Simulation summary

Crystal  Space group  Case  Functional  Remark  Result
zincite (ZnO)  -  S at the O position paired with a vacancy on the O sublattice (S_O–V_O), charge +1, spin 1/2, about Cs symmetry, nucleus: Zn with 2 O at 1.93 Å and 1 S at 2.24 Å, with the most spin  DD-PBE0 on HSE06 geometries  this charge is never the stable one  CQ(⁶⁷Zn) 32.5 MHz; site spin magnetisation (Voronoi-cell integration) 0.195 electrons
HfO2  Pca2_1, No. 29  Sc at the Hf position paired with Ta at the Hf position (Sc_Hf–Ta_Hf), charge +1, spin 1/2, about C1 symmetry, nucleus: Ta with 7 O at 1.89 to 2.21 Å, part of the defect, 3.48 Å from the atom with the most spin  r²SCAN on HSE06 geometries  the electron may be partly the host's own  site spin magnetisation (Voronoi-cell integration) -0.001 electrons
the reaction O2* → 2 O* on Ir(211) precovered with 1.6 (MeCp) per nm²  -  1.82 nm² cell  r²SCAN+rVV10//rev-vdW-DF2  the same calculation in rev-vdW-DF2 missed its lab check on clean surfaces' barriers; no saddle was found on the path  height of the proposed path's energy maximum above the individually adsorbed products 2.82 eV
single hydrogen atom at an oxygen vacancy site in amorphous In-Si-Zn oxide, cation ratio In:Si:Zn = 3:1:2  -  H bound to a pair of Zn atoms at distances of 1.55 and 1.98 Å, q = -1, no O closer to H than the one at 2.59 Å  r²SCAN  a learned potential made the glass; this method's wavenumbers just missed their lab check  highest hydrogen mode frequency, harmonic 1793 cm-1; QB(H) -0.40 e
clean (111) surface of platinum  -  surface Pt atom (bonded to 9 Pt, and to C and W of the adsorbate; 0.2 Å above the adsorbate-free surface's top heavy atom) beside the adsorbed product of the step W(CO)5* → W(CO)4* + CO* (earlier: W(CO)6 dissociates at its bond to CO), adsorbate coverage of 0.94 per nm²  r²SCAN on r²SCAN+rVV10 geometries  the program warned about the relaxation's electronic state; the product may have lower forms  Bader charge on Pt in the ground state -0.01 e; QTAIM charge of Pt in the presence of the core hole, including the hole's charge 0.08 e
amorphous Al2O3 on amorphous SiO2  -  added F atom (bonded to 1 Si at 1.70 Å and 1 Al at 1.82 Å with an angle of 112°; 0.6 Å into the amorphous Al2O3 from the interface) at an O vacancy with added 2 F (charge 0; 0.2 Å into the amorphous Al2O3 from the interface) in a stack  HSE06 ΔSCF  atoms' shifts narrowly missed their lab check; one small model of the interface  F 1s core-level binding energy referenced to the a-Al2O3 VBM (calibrated against one experimental line) 685.47 eV
ordered AlSb0.5As0.5  P-4m2, No. 115  Ag at the Al position (Ag_Al), ordered structure, atoms exchanged with the bulk elements  rev-vdW-DF2 with HSE06 band edges  not checked against measurements  formation energy (EF = Eg/2) 2.05 eV; defect charge state q (EF at midgap) -1 e
bare amorphous Al2O3  -  one impact of a neutral 25 eV Ar atom, incident along the normal, on a line that passes 0.83 Å from O 1.5 Å below the top and 1.21 Å from Al 1.9 Å below the top, slab at 0 K  r²SCAN  not checked against measurements; one trajectory, not a mean; a learned potential made the glass  residual energy change ΔE (relaxed slab and departed species at rest minus unperturbed slab and free projectile) 1.38 eV